hexagonal Tl₂ZrSi₃O₉ in P6₃/m by r²SCAN → Vzz(Si) 3.10 ×10²¹ V/m², EFG asymmetry parameter η at the Si site 0.84
triclinic iron osmium chloride Fe₂OsCl₈ in P1 by r2SCAN+U+rVV10 shifted to the HSE06 gap → calculated energy difference ΔE (absorption onset minus band gap) 0.02 eV, threshold energy for direct absorption of 10 per micrometer 1.37 eV, α at 589 nm (direct transitions only) 0.13 per μm, ideal solar cell efficiency η (thickness L = 0.5 μm, direct absorption) 27.5 %
Y6SbAs2S3 in C2/m by r²SCAN → mean Bader effective charge QB of Y 1.77 e, mean Bader effective charge QB of Sb -1.78 e, mean Bader effective charge QB of As -1.95 e, mean Bader effective charge QB of S -1.64 e
monoclinic strontium cobalt oxide Sr₃Co₂O₆ in C2 by r2SCAN+U → DOS at EF 0.069 per eV per atom
orthorhombic ZrPS in Immm by r²SCAN → zirconium 4d density of states at the Fermi energy per eV per zirconium atom 0.29, phosphorus 3p density of states at the Fermi energy per eV per phosphorus atom 0.14, sulfur 3p density of states at the Fermi energy per eV per sulfur atom 0.062
tetragonal GdYCu₂O₂Te₂ in P4mm by r²SCAN → largest spin magnetic moment in an atom-centered sphere 6.85 Bohr magnetons
Ca2Ni4CuGe3 in P-4m2 by r²SCAN → modulus of rigidity (G) 34.4 GPa, Young modulus 93.4 GPa, Poisson coefficient 0.36, theoretical density 6.26 g/cc, bulk modulus −V(∂P/∂V) 108 GPa, elastic anisotropy (universal index) 1.2
monoclinic K₄P₂S₆ in P2₁/c by r2SCAN+rVV10 → energy separation between the two highest valence bands 0.00 eV
tetragonal barium nickel silicide BaNi₂Si₂ in I4/mmm by r²SCAN → mean Bader effective charge QB of Ba 1.28 e, mean Bader effective charge QB of Ni -0.59 e, mean Bader effective charge QB of Si -0.05 e
MnMoTeO6 in P21212 by r2SCAN+U+rVV10 → Vzz(Mn) -1.75 ×10²¹ V/m², EFG asymmetry parameter η at the Mn site 0.03, modulus of the manganese nuclear quadrupole coupling e²Qq/h 14.0 MHz, highest NQR transition frequency for Mn 4.20 MHz, Vzz(Mo) -8.90 ×10²¹ V/m², EFG asymmetry parameter η at the Mo site 0.70
tetragonal intermetallic Sc₄In in I4/m by r²SCAN → unscreened Drude plasma frequency ħω_p 2.25 eV, energy of the lowest plasmon mode 12.96 eV, quasi-static Q_LSPR (−ε1/ε2) at 633 nm 0.20, percentage of solar radiation absorbed by an opaque slab 44 %, daylight transmission at 10 nm thickness 30 %, hyperbolic window width 0.00 eV
orthorhombic barium palladium phosphide BaPd₄P₂ in Cmmm by r²SCAN → minimum palladium–phosphorus bond distance d_min 2.33 angstrom, minimum barium–phosphorus bond distance d_min 3.48 angstrom